Task: estimate the LDA result for the (11-20) surface plane of PtAu3 [R-3m] (4.3 Å slab) (remark: doubtful).
Answer: density of states within about 0.2 eV of the Fermi energy 0.757 states/eV per atom

Q: What does vdW-DF3-opt2 give for the (010) surface plane of ZrPdSn [Pnma] (6.8 Å slab)?
A: The density of states within about 0.2 eV of the Fermi energy is 0.960 states/eV per atom.

Q: What does HISS give for Pd5Au4Bi [P4/mmm]?
A: The density of states within about 0.2 eV of the Fermi energy is 0.234 states/eV per atom.

Q: What does PBEsol give for a thin (110)-oriented layer of Au8Ag (~12 Å slab cut parallel to {100} of the cubic parent structure, with Pt occupying the outermost Au sites)?
A: The density of states within about 0.2 eV of the Fermi energy is 0.839 states/eV per atom.

Task: estimate the PBEsol result for the (11-20) surface plane of SrMgGa4 [P-6m2] (11.0 Å slab).
Answer: density of states within about 0.2 eV of the Fermi energy 0.468 states/eV per atom

Q: What does HSE06 give for the (11-20) surface of CaScCu2Ge2 [P-3m1] (8.4 Å film)?
A: The density of states within about 0.2 eV of the Fermi energy is 0.340 states/eV per atom.

Q: What does PBEsol give for a thin (110)-oriented layer of MoIr (~10 Å slab cut parallel to {100} of the cubic parent structure, with Rh occupying the outermost Ir sites)?
A: The density of states within about 0.2 eV of the Fermi energy is 1.000 states/eV per atom.

Task: estimate the PBEsol result for the (010) surface plane of Sc3Mn2PdGe3 [Amm2] (16.9 Å slab) (remark: not the ground state).
Answer: density of states within about 0.2 eV of the Fermi energy 0.824 states/eV per atom, near-EF spin polarization -26.48 % and largest on-site spin moment 3.170 μB

Task: estimate the HSE06 result for the (11-20) surface plane of Sc2SeS [R3m] (7.3 Å slab).
Answer: density of states within about 0.2 eV of the Fermi energy 0.491 states/eV per atom

Task: estimate the r2SCAN+rVV10+SOC result for the (100) surface plane of Ca2Pd2Bi [P4/mbm] (7.8 Å slab) (remark: doubtful).
Answer: density of states within about 0.2 eV of the Fermi energy 0.367 states/eV per atom

Q: What does HSE06 give for the (10-10) surface plane of Ca2VIr3 [P6_3/mmc] (14.2 Å slab)?
A: The density of states within about 0.2 eV of the Fermi energy is 0.458 states/eV per atom.

Q: What does HSE06 give for the (001) surface plane of Ti3ZnAl [Cmcm] (7.8 Å slab)?
A: The density of states within about 0.2 eV of the Fermi energy is 0.829 states/eV per atom.

Q: What does v2-sregTM give for the (100) surface plane of NiBi4 [P4/nbm] (9.7 Å slab)?
A: The density of states within about 0.2 eV of the Fermi energy is 0.560 states/eV per atom.

Task: estimate the mBEEF result for Hf3Fe2In [P4/mmm].
Answer: density of states within about 0.2 eV of the Fermi energy 0.510 states/eV per atom

Task: estimate the HSE12 result for the (110) surface plane of LaPd2GeSb [P4/nmm] (4.5 Å slab).
Answer: density of states within about 0.2 eV of the Fermi energy 0.441 states/eV per atom

Task: estimate the AM05 result for the (110) surface plane of Zr2InAl [Pmmm] (10.0 Å slab).
Answer: density of states within about 0.2 eV of the Fermi energy 0.954 states/eV per atom

Q: What does TM give for MgSc2Hf [R-3m]?
A: The density of states within about 0.2 eV of the Fermi energy is 1.298 states/eV per atom and the average vF is 1.837 10⁵ m/s.

Q: What does r2SCAN+SOC give for the (010) surface plane of Sr3RuC4 [C2/m] (7.5 Å slab)?
A: The density of states within about 0.2 eV of the Fermi energy is 0.492 states/eV per atom.

Task: estimate the r2SCAN result for the (11-20) surface of AgSnBi [R-3m] (4.5 Å film).
Answer: density of states within about 0.2 eV of the Fermi energy 0.508 states/eV per atom

Task: estimate the rSCAN result for aluminum [Fm-3m].
Answer: density of states within about 0.2 eV of the Fermi energy 0.367 states/eV per atom and average vF 14.87 10⁵ m/s

Q: What does HSE06 give for the (10-10) surface plane of C14 MgIr2 (13.4 Å slab)?
A: The density of states within about 0.2 eV of the Fermi energy is 0.587 states/eV per atom.

Q: What does HSE06 give for the (11-20) surface of Hf4ZnInC2 [P-6m2] (6.5 Å film)?
A: The density of states within about 0.2 eV of the Fermi energy is 0.511 states/eV per atom.

Task: estimate the r2SCAN+SOC result for the (11-20) surface plane of ScZrP2 [R-3m] (7.4 Å slab) (remark: doubtful).
Answer: density of states within about 0.2 eV of the Fermi energy 0.476 states/eV per atom

Q: What does AM05 give for a thin (100)-oriented layer of BaCoSi2 (~10 Å thick, indexed on the ordered crystal's axes, outermost Ba replaced by Sr)?
A: The density of states within about 0.2 eV of the Fermi energy is 0.768 states/eV per atom.